Calculated properties

r²SCAN run on HfO2:Ce (Pca2₁, Ce on 6.25% of cation sites), (001) film, 0% biaxial strain, Hf30Ce2O64 SQS cell, homogeneous polarization switching with polar and spacer layers interchanged (remark: not checked against measurements) finished: activation barrier for ferroelectric switching = 74.4 meV per formula unit, total energy change on polarization reversal with the dopant configuration frozen = 0.0 meV per formula unit, half the switched polarization along c = 49.4 μC cm⁻²
r²SCAN+rVV10 run on polar orthorhombic (Pca21) Hf0.5Zr0.5O2 with N on 6.25% of the anion sites and compensating vacancies on 3.12% of the O sites, stress-free, one quasi-random Hf16Zr16O58N4 cell, lowest unconstrained path found for polarization reversal in 32 formula units (remark: not checked against measurements) finished: activation barrier for ferroelectric switching = 42.2 meV per formula unit
r²SCAN+rVV10 run on HfO2:Zr (Pca2₁, Zr on 50% of cation sites), stress-free, one Hf16Zr16O64 SQS, homogeneous ferroelectric reversal, oxygen shifting across the cation planes via the Pbcm phase (remark: not checked against measurements) finished: activation barrier for ferroelectric switching = 147.9 meV per formula unit, total energy change on polarization reversal with the dopant configuration frozen = 0.0 meV per formula unit, half the switched polarization along c = 67.3 μC cm⁻²
r²SCAN run on wurtzite AlN with In on 8.33% of the cation sites, (0001) film at 0% biaxial strain, one quasi-random Al44In4N48 cell, lowest unconstrained path found for polarization reversal in 48 formula units (remark: not checked against measurements) finished: activation barrier for ferroelectric switching = 89.3 meV per formula unit